Calculated properties

Task: estimate the HSE06 on r²SCAN geometries result for a Ga atom (neighbours O at 1.87, 1.93, 1.96, 1.96 and 2.19 Å; nearest metal Ga at 2.96 Å; 4.47 Å from the defect) at an O vacancy holding two H (charge +1; as one H on metal and a hydroxyl; the missing O was bonded to 3 Ga; nearest metals Ga at 1.9 Å, Ga at 1.9 Å, Ga at 2.5 Å, Ga at 3.3 Å and Ga at 3.5 Å) in amorphous-phase Ga2O3 (remark: not checked against measurements; a learned potential made the glass; this method's Ga and In couplings were 30 to 70% too small in two measured radicals; the isotropic part lacks core polarization; this form is never the stable one in HSE06).
Answer: isotropic ⁶⁹Ga hyperfine coupling 74.5 MHz, principal ⁶⁹Ga hyperfine value (smallest in size) 72.9 MHz, principal ⁶⁹Ga hyperfine value (middle in size) 73.5 MHz and principal ⁶⁹Ga hyperfine value (largest in size) 77.1 MHz

Q: What does LAK on r²SCAN geometries give for the metal with the most spin at an O vacancy (charge +1) in low-density amorphous InGaZnO4 (5.24 g/cm³) (remark: not checked against measurements; a learned potential made the glass; the isotropic part lacks core polarization; such forms are almost never the stable ones; some sites aren't minima in HSE06)?
A: The isotropic ⁶⁹Ga hyperfine coupling (mean over 21 sites where that is Ga) is 1922 MHz, the isotropic ⁶⁹Ga hyperfine coupling (lowest of 21 sites where that is Ga) is 842 MHz, the isotropic ⁶⁹Ga hyperfine coupling (highest of 21 sites where that is Ga) is 3525 MHz and the scatter (1σ) of the isotropic ⁶⁹Ga hyperfine coupling (over 21 sites where that is Ga) is 733 MHz.